[ωB97M-V//r2SCAN+rVV10] am-Al2O3 with 7.2 F per nm² of surface, reaction Al(Me2amd)3* → Al vacancy + Al(Me2amd)3(g) (Me2amd = N,N'-dimethylacetamidinate) at a top Al atom (originally bonded to 2 O and 2 F), lateral cell area of 1.11 nm² (remark: not checked against measurements; crowded by its periodic images; one patch of a glass that a learned potential made; the surface is metastable, as it has a lower form): desorption energy of the etch product = 3.20 eV
[ωB97M-V//r2SCAN+rVV10] LiF(100), reaction Li(py)* + F* → Li vacancy + LiF(py)(g) (py = pyridine) at a top Li atom (originally bonded to 5 F), 1.18 nm² cell (remark: not checked against measurements): desorption energy of the etch product = 3.61 eV
[rev-vdW-DF2//r2SCAN+rVV10] fluorinated β-Ga2O3(010) with 11.6×10¹⁴ F/cm², reaction Ga(NH3)2* + 3 F* → Ga vacancy + GaF3(NH3)2(g) at a top Ga atom (originally bonded to 3 F and 2 O), lateral cell area of 1.37 nm² (remark: not checked against measurements; a state may be metastable; the surface is metastable, as it has a lower form): desorption energy of the etch product = 3.77 eV
[HSE06-D3(BJ)//r2SCAN+rVV10] ScF3(100) at its fivefold site, reaction ScCl* + 2 F* → Sc vacancy + ScF2Cl(g) at a top Sc atom (originally bonded to 5 F), lateral cell area of 1.62 nm² (remark: not checked against measurements; the vacancy's form may be peculiar to r2SCAN+rVV10): desorption energy of the etch product = 5.84 eV
[RPBE//r2SCAN+rVV10] a-AlF3, reaction Al(HCOO)3* → Al vacancy + Al(HCOO)3(g) at a top Al atom (originally bonded to 5 F), lateral cell area of 1.39 nm² (remark: not checked against measurements; one site of one small amorphous model): desorption energy of the etch product = 1.69 eV
[ωB97M-V//r2SCAN+rVV10] amorphous AlOF, reaction Al(OCH3)* + 2 F* → Al vacancy + AlF2(OCH3)(g) at a top Al atom (originally bonded to 4 F and 2 O), in a rebuilt form of the surface, 1.39 nm² cell (remark: not checked against measurements; one site of one small amorphous model): desorption energy of the etch product = 5.83 eV
[ωB97M-V//r2SCAN+rVV10] ZnF2(110) plus one ZnF2 unit, reaction Zn(acac)* + F* → ZnF(acac)(g) at the added Zn atom (originally bonded to 5 F), lateral cell area of 1.65 nm² (remark: not checked against measurements): desorption energy of the etch product = 2.80 eV
[ωB97M-V//r2SCAN+rVV10] (-111) face of β-ZrF4, reaction ZrCl4* → Zr vacancy + ZrCl4(g) at a top Zr atom (originally bonded to 6 F), lateral cell area of 1.80 nm² (remark: not checked against measurements; a state may be metastable): desorption energy of the etch product = 1.61 eV
[rev-vdW-DF2//r2SCAN+rVV10] Ru(0001) + adatom, reaction Ru(acac)* → Ru(acac)(g) at the added Ru atom (originally bonded to 3 Ru), lateral cell area of 1.57 nm² (remark: not checked against measurements; another spin state is close in energy; its electronic state is in doubt): desorption energy of the etch product = 5.11 eV
[rev-vdW-DF2//r2SCAN+rVV10] F-terminated bixbyite Y2O3(111) (3.1 F nm⁻²), reaction YCl3* → Y vacancy + YCl3(g) at a top Y atom (originally bonded to 3 O and 3 F), lateral cell area of 1.94 nm² (remark: not checked against measurements; a state may be metastable): desorption energy of the etch product = 7.88 eV
[HSE06-D3(BJ)//r2SCAN+rVV10] NiCl2 (10-14), reaction Ni* + 2 Cl* → Ni vacancy + NiCl2(g) at a top Ni atom (originally bonded to 5 Cl), lateral cell area of 1.44 nm² (remark: not checked against measurements): desorption energy of the etch product = 3.31 eV
[HSE06-D3(BJ)//r2SCAN+rVV10] fluorinated monoclinic ZrO2(-111), with 18.0 F per nm², reaction ZrH* + 3 F* → Zr vacancy + ZrHF3(g) at a top Zr atom (originally bonded to already come out onto the surface, 6.4 Å from its site, and has 6 F), in a rebuilt form of the surface, 1.33 nm² cell (remark: not checked against measurements; includes a rearrangement of the surface; the surface has many rebuilt forms, and lower ones may exist; the surface is metastable, as it has a lower form): desorption energy of the etch product = 2.47 eV